DFT results

Formula & Space group & Method & Density [g/cm3] & Average nearest-neighbor distance [Å] & Lattice parameter a [Å] & Lattice constant b [Å] & c lattice constant [Å] & Average distance between Ga and its 4 nearest neighbours [Å] \\
\hline
InGa$_{2}$B$_{2}$As$_{5}$ & Imm2 & r2SCAN & 5.489 & 2.232 & 3.769 & 18.81 & 5.552 & 2.436 \\